Simulation summary

Q: What does SCAN give for a selenium substitutional on sulfur (Se_S) (site 2 of 3) in SnPb₃S₄ [Pmn2₁] (substituted fraction x = 1/16) (remark: doubtful: it includes the strain energy of another functional's geometry)?
A: The substitution energy is 0.1 eV.

Q: What does GGA-PBEsol give for a gold substitutional on silver (Au_Ag) in Al₉Ag₂Ti [P4/mmm] (substituted fraction x = 1/8)?
A: The substitution energy is -0.7 eV.